Simulation summary

When ordered Ge0.1Sn0.9 (R3m, #160) is calculated with r2SCAN meta-GGA (remark: without LO-TO splitting), the ω_max(Γ) is 216 cm⁻¹.

When AgAlCsF6 (C2, #5) is calculated with HSE06 hybrid DFT (remark: without LO-TO splitting), the ω_max(Γ) is 617 cm⁻¹.

We ran r2SCAN meta-GGA on GaLiSTe (I212121, #24) (remark: without LO-TO splitting) and found that its ω_max(Γ) is 333 cm⁻¹.

We ran r2SCAN meta-GGA on GeSe2 (I4/mcm, #140) (remark: doubtful: differences from other cells or methods may come from unequal k-meshes, smearings or other settings; without LO-TO splitting) and found that its ω_max(Γ) is 264 cm⁻¹.

We ran GGA-PBEsol on Cs2Hf2Hg3S8 (P-1, #2) (remark: without LO-TO splitting) and found that its ω_max(Γ) is 374 cm⁻¹.

When CuNbPd2 (P4/mmm, #123) is calculated with HISS (remark: doubtful: it relaxed to a cell whose proportions differ from the given one's by over 8%; without LO-TO splitting), the ω_max(Γ) is 204 cm⁻¹.

When Al6Ga3Hf2Zr (Fmmm, #69) (at a pressure of 6 GPa) is calculated with GGA-PBEsol (remark: without LO-TO splitting), the ω_max(Γ) is 366 cm⁻¹.

When CrPb2 (I4/mmm) is calculated with SevenNet-0 (machine-learned potential) (remark: not the ground state; without LO-TO splitting), the ω_max(Γ) is 134 cm⁻¹.

We ran GGA-PBEsol on AsNSr6 (C2/m, #12) (remark: without LO-TO splitting) and found that its ω_max(Γ) is 267 cm⁻¹.

We ran PET-OMat-S (machine-learned potential) on CGe2Si2Zr (Imm2, #44) ((100) biaxial strain, ε = +1.5%) (remark: without LO-TO splitting) and found that its ω_max(Γ) is 730 cm⁻¹.

When MgPd3Ti2 (P4/mmm, #123) is calculated with EAM (force field) (remark: doubtful: it relaxed to a cell whose proportions differ from the given one's by over 8%; without LO-TO splitting), the ω_max(Γ) is 260 cm⁻¹.

When ordered In0.25Ga0.75P0.5Sb0.5 (Amm2, #38) (same cell size and shape as InGa3P2As2) is calculated with HSE06 hybrid DFT (remark: without LO-TO splitting), the ω_max(Γ) is 378 cm⁻¹.